[PBEsol] PtFeSi (P63/mmc, hexagonal): total magnetic moment per atom = 0.78 μB per atom